Simulation summary

Ca2 O8 V3 (C2/m, no. 12)
functional: r2SCAN+rVV10
bulk modulus: 133 GPa

BaSr3Sb2O (I4mm)
functional: r2SCAN+rVV10
cell volume per atom: 31.6 A^3/atom

rock-salt MgS (Fm-3m)
functional: DFT (r2SCAN)
crystal density: 2.66 g/cm^3
energy relative to competing phases: -842 meV atom⁻¹
atomisation energy per atom: 4.01 eV atom⁻¹
experimental value: density 2.68 g/cm³ (pycnometry), cohesive energy 185 kcal/mol, or 4.01 eV per atom (298 K)

Sb3O2Se3 (I4/mmm)
functional: r2SCAN+rVV10
crystal density: 6.30 g/cm^3
energy relative to competing phases: 142 meV atom⁻¹
atomisation energy per atom: 3.40 eV atom⁻¹

Cs1 Te4 (P2_1/c, no. 14), (001) surface plane
functional: HSE06, as a correction to r2SCAN+rVV10
remark: about 0.4 eV less on a face of like energy
HSE06 ionisation potential (IP): 3.91 eV
depth of the HSE06 conduction band edge below the vacuum level at the most stable surface: 3.02 eV

Pd6 Se1 (Pnma, no. 62), (210) surface plane
functional: r2SCAN+rVV10
work function φ: 4.92 eV

Al2 Ti1 (Cmmm, no. 65), (131) surface plane
functional: DFT (r2SCAN)
r2SCAN-calculated energy of nondissociative adsorption of H2O: -0.71 eV

Ge7 Mo1 Te16 (I-4, no. 82)
functional: r2SCAN+rVV10
crystal density: 5.50 g/cm^3
energy relative to competing phases: 93 meV atom⁻¹
atomisation energy per atom: 3.09 eV atom⁻¹

Rh1 Ru1 Sc2 (Fm-3m, no. 225)
functional: DFT (r2SCAN)
shear modulus of elasticity: 67 GPa
Young's modulus E: 176 GPa

Cd2 Cu1 In1 Se4 (I-42m, no. 121), (102) surface plane
functional: r2SCAN+rVV10
surface energy: 0.53 J/m2

Li7 Mn1 O24 Ta8 (C2/m, no. 12)
functional: DFT (r2SCAN)
magnetization M: 0.00 μ_B/atom

β-Li3PO4 (Pmn2_1, no. 31)
functional: DFT (r2SCAN)
depth of the in-gap state of the self-trapped hole: 2.66 eV
EST (hole): 0.95 eV

Cd1 Cu2 Ge1 S1 Se3 (Cm, no. 8), (010) surface plane
functional: DFT (r2SCAN)
r2SCAN-calculated energy of nondissociative adsorption of CH4: -0.15 eV

Rh1 Si1 Y2 (Amm2, no. 38)
functional: DFT (r2SCAN)
crystal density: 5.85 g/cm^3
energy relative to competing phases: 31 meV atom⁻¹
atomisation energy per atom: 5.48 eV atom⁻¹
electronic DOS g(EF): 0.59 per eV per atom

PbLa2Te4 (I-42d), (100) surface
functional: the study of adsorption in HSE06+D4 (starting from r2SCAN+rVV10's structures)
remark: at this coverage
ΔE_H* (HSE06+D4): 1.26 eV

Ba2 In1 Te5 Y1 (Cmc2_1, no. 36), (010) surface plane
functional: DFT (r2SCAN)
surface energy: 0.30 J/m2